- Mg1 Se2 Zn1 (P$\bar{4}$m2), Ru$_{Mg}$ defect, an ordered alloy: DD-RSH-CAM distance from the Ru atom to its nearest neighbour, Se (charge -1) 2.57 Å, displacement of the Ru atom from the lattice site (charge -1) 0.01 Å